Simulation summary

Calculations on Ca2MgZn2 [Immm] with r²SCAN yield a real permittivity ε′ at 633 nm of -14 and an imaginary dielectric function ε2(633 nm) of 6.8.
With r2SCAN+rVV10, we obtain for AgCuGa2Te2Se2 [C2] a bulk modulus K of 59 GPa.